{"compound": "orthorhombic Ca2PtPd3Si4", "space_group": "C222, #21", "system": "Bi substitutional on Si (site 3 of 3), 1 out of 12", "method": "PET-OMAD-S (machine-learned potential)", "energy of substitution [eV]": 1.21}
{"compound": "rhombohedral LiAg2BiCl6", "space_group": "R3, #146", "system": "neutral antisite Bi on the Ag sublattice (site 2 of 2), vs. pure elements, 30 atoms/cell", "method": "r²SCAN", "E_f [eV]": 0.89}